When the tantalum tungsten boride TaW2B (I41/amd, tetragonal) is calculated with r2SCAN meta-GGA, the volume is 13.6 Å³/atom.